First-principles data

| Crystal | Case | Method | Remark | Total ionisation cross section σ_ion for 12 eV electrons [Å²] | Total ionisation cross section σ_ion for 15 eV electrons [Å²] | Total ionisation cross section σ_ion for 20 eV electrons [Å²] | Total ionisation cross section σ_ion for 30 eV electrons [Å²] | Total ionisation cross section σ_ion for 50 eV electrons [Å²] | Total ionisation cross section σ_ion for 70 eV electrons [Å²] |
|---|---|---|---|---|---|---|---|---|---|
| gaseous MnO(OH)2 | name: dihydroxooxomanganese | binary-encounter-Bethe (BEB) theory on G0W0 levels//ωB97X-D3(BJ) | not checked against measurements | 0.0785 | 0.832 | 2.57 | 5.18 | 7.81 | 8.77 |
| gaseous ZrCl3(OtBu) | name: (tert-butoxo)trichlorozirconium | binary-encounter-Bethe (BEB) theory on G0W0 levels//ωB97X-D3(BJ) | not checked against measurements | 0.187 | 3.19 | 9.58 | 18.4 | 25.5 | 27.0 |
| gaseous ZrClBr3 | name: tribromochlorozirconium | binary-encounter-Bethe (BEB) theory on G0W0 levels//ωB97X-D3(BJ) | not checked against measurements | 0.396 | 3.82 | 9.11 | 15.3 | 19.6 | 19.9 |
| gaseous TaCl4(hfac) | name: tetrachloro(hexafluoroacetylacetonato)tantalum | binary-encounter-Bethe (BEB) theory on G0W0 levels//ωB97X-D3(BJ) | not checked against measurements | 0.277 | 2.98 | 9.33 | 20.1 | 30.5 | 33.8 |
| gaseous AlOBr | name: bromooxoaluminium | binary-encounter-Bethe (BEB) theory on G0W0 levels//ωB97X-D3(BJ) | not checked against measurements | 0.380 | 1.61 | 3.81 | 6.46 | 8.44 | 8.73 |
| gaseous TaCl4(dmae) | name: tetrachloro(2-dimethylaminoethoxo)tantalum | binary-encounter-Bethe (BEB) theory on G0W0 levels//ωB97X-D3(BJ) | not checked against measurements | 0.857 | 4.73 | 12.4 | 23.1 | 31.7 | 33.5 |
| gaseous WO2(OiPr)2 | name: diisopropoxodioxotungsten | binary-encounter-Bethe (BEB) theory on G0W0 levels//ωB97X-D3(BJ) | not checked against measurements | 0.364 | 2.61 | 8.54 | 17.5 | 25.5 | 27.7 |
| gaseous ZrCl4(py) | name: tetrachloro(pyridine)zirconium | binary-encounter-Bethe (BEB) theory on G0W0 levels//ωB97X-D3(BJ) | not checked against measurements | 0.631 | 4.75 | 11.9 | 21.8 | 29.5 | 31.0 |